We ran DFT-r2SCAN on Au10LaCa in Pmmm and found that its E_f is -0.46 eV per atom.
We ran r2SCAN+rVV10 on SbBO3 in C2/c and found that its E_f is -1.94 eV per atom.
We ran DFT-r2SCAN on YPd2P2 in I4/mmm and found that its E_f is -1.02 eV per atom.
We ran DFT-r2SCAN on Cr2AgS4 in P2/m and found that its E_f is -0.74 eV per atom.
We ran DFT-r2SCAN on La4ScIn5 in P4/mmm and found that its E_f is -0.61 eV per atom.
We ran r2SCAN+U on KHgCrF6 in P-31c and found that its E_f is -2.60 eV per atom.
When Gd4Se3S4 in C2/m is calculated with r2SCAN+rVV10, the E_f is -2.10 eV per atom.
We ran DFT-r2SCAN on IrCo8Zr3 in R3m and found that its E_f is -0.25 eV per atom.
When IrRh4Mg in C2/m is calculated with DFT-r2SCAN, the E_f is -0.11 eV per atom.
We ran DFT-r2SCAN on Ti2YSi4 in Immm and found that its E_f is -0.63 eV per atom.
We ran r2SCAN+U+rVV10 on VCa3Cl8 in R-3m and found that its E_f is -2.42 eV per atom.
When Sc4AsPS2 in P2/m is calculated with DFT-r2SCAN, the E_f is -1.92 eV per atom.
When NpS3 in P21/m is calculated with r2SCAN+rVV10, the E_f is -1.42 eV per atom.
We ran DFT-r2SCAN on Zn4PtCa in F-43m and found that its E_f is -0.46 eV per atom.
We ran r2SCAN+rVV10 on InPbSbBr6 in P-31c and found that its E_f is -0.77 eV per atom.
We ran r2SCAN+rVV10 on ThK3Cl7 in Cm and found that its E_f is -2.44 eV per atom.